Calculated properties

1. amorphous InGaZnO4 of low density (5.53 g/cm³), O atom (bonded to 2 In and 1 Zn at 1.93 to 2.06 Å), defect-free, quenched sample 6: r²SCAN (remark: such values missed their lab check; a learned potential made the glass) C_Q (e²qQ/h) of ¹⁷O 5.37 MHz, η (EFG) 0.21
2. a-In-Ga-Zn-O (In:Ga:Zn = 1:4:1) containing an F_i defect, charge state -1, F⁻ ion bound to Ga (1.91 Å) and Ga (2.09 Å): r²SCAN (remark: a learned potential made the glass) highest defect-mode frequency in the harmonic, fixed-host approximation 429 cm⁻¹, Bader charge on that F atom -0.80 e
3. amorphous phase of In-Ga-Zn-O with 1:1:4 cation stoichiometry, O atom (bonded to 1 In, 1 Ga and 2 Zn; 3.22 Å from the defect) at interstitial H (charge -1; as H on metal; nearest metals Zn at 1.7 Å, In at 1.8 Å, Zn at 2.6 Å, Ga at 3.2 Å and Zn at 3.2 Å): HSE06 on r²SCAN geometries (remark: such values missed their lab check; a learned potential made the glass; usually not the lowest form at this charge) C_Q (e²qQ/h) of ¹⁷O -2.97 MHz
4. bcc molybdenum, vacancy-mediated W diffusion on the Mo sublattice, path: the lowest for long-range travel: RPBE (remark: a rival form or path lies close; the same calculation in PBEsol missed its lab check) lowest principal value of the elastic dipole difference, saddle point minus orientation-averaged ground state (positive = expansive) -3.8 eV, intermediate principal value of the saddle-point elastic dipole tensor relative to the orientation-averaged ground state (positive = expansive) 2.2 eV, largest principal value of the saddle-point elastic dipole tensor relative to the orientationally averaged ground-state dipole tensor (positive for lattice expansion) 2.2 eV
5. gas-phase dissociative electron attachment e⁻ + ZnHPh → ZnH + Ph⁻: B2GP-PLYP-D3(BJ)//ωB97X-D3(BJ) (remark: not checked against measurements) 0 K thermochemical limit for the reaction 2.52 eV
6. perovskite modification of CaHfO3, (111)-oriented film under 0% biaxial strain, space group P21/c, pseudocubic axes with a ≤ b ≤ c, single domain, 0 K, constant strain: r²SCAN+rVV10 with PBEsol's Born charges and ε∞ (remark: not checked against measurements) lowest eigenvalue of ε(0) 24.3, second-largest principal static dielectric constant 25.7, maximum principal static relative permittivity 36.2
7. Si–Si oxidation by HO2⁻(aq) in silicon modeled as the SiF3-SiH3 cluster, explicit solvation by 3 extra waters, 1 molar etchant, oxidation in more than one elementary step: ωB97M-V/SMD//B3LYP-D4 (remark: this method missed its lab check) Gibbs energy of the fifth transition state relative to the separated reactants (Si-O forms, Si-Si breaks, O-O breaks and H transfer, 25 °C) -15.4 kJ/mol, ΔG(separated reactants → product complex) at 25 °C -608.7 kJ/mol
8. Al-for-Si substitution in the Mo(110)/a-SiO2/Mo(110) stack (excess O: 1.8 nm⁻²), in the a-SiO2 dielectric, 3.2 Å from the terminating plane of the electrode at interface 1, first shell of 4 O, density per area 8.9×10¹³ cm⁻²: LAK (remark: one site in one model) electron transfer to the electrode from the defect (QTAIM/Bader), number of electrons -0.37, Bader charge on Al 2.58 e